Task: estimate the GGA-PBE result for rhombohedral YNi12B6 (space group No. 166).
Answer: magnetization M 0.00 Bohr magnetons per atom

Q: What does GGA-PBE give for tetragonal Pb2RuSnO6 (space group No. 123)?
A: The magnetization M is 0.15 Bohr magnetons per atom.

Task: estimate the LDA result for trigonal InVNAs (space group No. 156).
Answer: magnetization M 0.00 Bohr magnetons per atom

Task: estimate the AM05 result for Fe2PI (space group R-3m).
Answer: magnetization M 0.49 Bohr magnetons per atom